First-principles data

Calculations on CH3C(CH2)O* dissociation to CH2C(CH2)O* + H* at the (10-15) surface of ruthenium with r2SCAN+rVV10//rev-vdW-DF2 (remark: not checked against measurements) yield a ΔEr (each adsorbed species calculated separately) of -0.44 eV.